{"compound": "Na2O3Ta", "space_group": "C2/m", "method": "PET-OMat-S (machine-learned potential)", "mean atomic volume [Å^3/atom]": 12.1}
{"compound": "CGeSi2", "space_group": "P3m1", "method": "GFN1-xTB (tight binding)", "mean atomic volume [Å^3/atom]": 16.6}